First-principles data

ordered InP0.6As0.4 [I-4m2] by GGA-PBEsol => elastic Debye temperature 268.9 K
SrMg2PAs [P3m1] by GGA-PBEsol => elastic Debye temperature 392.6 K
RbLaIn2Cl6 [R3] by HSE => elastic Debye temperature 99.22 K
NaIrSe2 [P-3m1] by GAM => elastic Debye temperature 239.0 K
TaAl [P-6m2] by GGA-PBEsol => elastic Debye temperature 395.5 K
Sr6SnSiO2 [Fm-3m] by GGA-PBEsol => elastic Debye temperature 330.6 K
CsSrAs [P4/nmm] by GGA-PBEsol => elastic Debye temperature 138.8 K
Ca2AuN [R3m] by GGA-PBEsol => elastic Debye temperature 277.3 K